| Formula | Space group | Theory | Remark | Ni<sub>2</sub>In<sub>3</sub>–Ni<sub>2</sub>Al<sub>3</sub> mixing energy (P-3m1 endmembers as reference) [meV per atom] |
|---|---|---|---|---|
| Ni6Al7In2 | R3 | DFT-LDA | doubtful: it includes the strain energy of another functional's geometry | 17.76 |